V₂Se₅ (Cmmm, No. 65) was studied in LAK (remark: doubtful), where its average DOS within approximately ±0.2 eV of the Fermi level equals 0.465 states/eV per atom and its spin polarization P close to the Fermi level equals 47.79 %.
Within PBE, RhAg3Sn4 (P2/m) is found to have an average DOS within approximately ±0.2 eV of the Fermi level of 0.424 states/eV per atom.
Within r2SCAN, CoNi2Fe3 (P3m1) is found to have an average DOS within approximately ±0.2 eV of the Fermi level of 0.707 states/eV per atom, a spin polarization P close to the Fermi level of -63.82 % and a highest spin magnetic moment among all atomic sites of 2.897 μ_B.
Within WC, PtPdSi₂ (P4/mmm, No. 123) is found to have an average DOS within approximately ±0.2 eV of the Fermi level of 0.370 states/eV per atom and an average electron speed at the Fermi level of 8.108 10⁵ m/s.